DFT-r2SCAN run on Li13Sn5 [P-3m1], at 3 GPa finished: volumetric strain = -7.929 %
DFT-PBEsol run on Sn2AuCu2Ag [I4mm], under 1.5 GPa finished: volumetric strain = -1.485 %
DFT-PBE run on tetragonal perovskite TiBaO3, under 5 GPa finished: volumetric strain = -4.518 %
DFT-r2SCAN run on Ni2CoRu2Si10 [R3m], under 8 GPa finished: volumetric strain = -3.930 %
r2SCAN+D3(BJ) run on SnCdCu2O4 [I4mm], under 10 GPa finished: volumetric strain = -9.195 %
rev-vdW-DF2 run on TaWSe2Te2 [P3m1], under 4 GPa finished: volumetric strain = -7.184 %
DFT-PBEsol run on ScCu2 [I4/mmm], at 15 GPa finished: volumetric strain = -9.905 %
DFT-PBE run on α-AlH3, under 1.5 GPa finished: volumetric strain = -4.840 %
DFT-PBEsol run on Al3PAs2 [P3m1], under 1 GPa finished: volumetric strain = -1.258 %
rev-vdW-DF2 run on Ga2NCl [P-6m2], under 2 GPa finished: volumetric strain = -7.489 %
DFT-r2SCAN run on Sn2Si2CGe3 [R3m], under 3 GPa finished: volumetric strain = -3.830 %
DFT-PBEsol run on AlIn5P6 [P-4m2], under 3 GPa finished: volumetric strain = -3.860 %
DFT-PBEsol run on ordered Al0.75Ga0.25Te [I422], under 3 GPa finished: volumetric strain = -7.584 %
DFT-PBE run on AuInSeTe [P3m1], at 8 GPa finished: volumetric strain = -13.19 %
DFT-PBE run on Ga2AsSb [P-4m2], at 2 GPa finished: volumetric strain = -3.148 %
DFT-r2SCAN run on MoRuN2 [P3m1], at 15 GPa finished: volumetric strain = -4.743 %